formula & space group & case & theory & remark & highest phonon wavenumber at q = 0 (without LO–TO splitting) [cm-1] \\
\hline
Ta2Ti2MoP5 & P-6m2 & - & GGA-PBEsol & without LO-TO splitting & 418 \\
ZrRuGa & Imma & - & PET-OMat-S (machine-learned potential) & without LO-TO splitting & 318 \\
Cu$_{2}$CaGeTe$_{4}$ & I$\bar{4}$2m & -1.6% biaxial strain in the (100) plane & HSE & without LO-TO splitting & 239 \\
Sb2SiO5 & Cmc21 & - & HSE & doubtful: it relaxed to a cell whose proportions differ from the given one's by over 8%; without LO-TO splitting & 1040 \\
ScLiGa$_{2}$ & R$\bar{3}$m & - & GGA-PBEsol & without LO-TO splitting & 471 \\
YCo$_{2}$Ag & P4/mmm & on the lattice of ScCo2Ag & r²SCAN & without LO-TO splitting & 266 \\
Mg$_{2}$ZnPb$_{3}$Se$_{3}$Te$_{3}$ & Cm & on the lattice of Mg2ZnCd3Se3Te3 & GGA-PBEsol & without LO-TO splitting & 177 \\
SrAg$_{2}$Se$_{2}$ & P$\bar{3}$m1 & - & r²SCAN & without LO-TO splitting & 165 \\